First-principles data

[DFT-HSE06] gallium aluminum nitride (GaAl2N3) (space group Cmc21): complexity factor of the electrons in HSE06 = 1, electron mass in HSE06, in the lightest direction = 0.28 mₑ, electron mass in HSE06, in the heaviest direction = 0.30 mₑ, least vertical distance from the electrons' band to the next, near its edge, in HSE06 = 1.52 eV, assured complexity factor of the electrons in HSE06 = 1, assured density-of-states mass of the electrons in HSE06 = 0.29 mₑ
[DFT-HSE06] Sn6SiO8 (space group F-43m): complexity factor of the electrons in HSE06 = 3.9, electron mass in HSE06, in the lightest direction = 0.49 mₑ, electron mass in HSE06, in the heaviest direction = 0.49 mₑ, least vertical distance from the electrons' band to the next, near its edge, in HSE06 = 1.15 eV, assured complexity factor of the electrons in HSE06 = 3.9, assured density-of-states mass of the electrons in HSE06 = 1.21 mₑ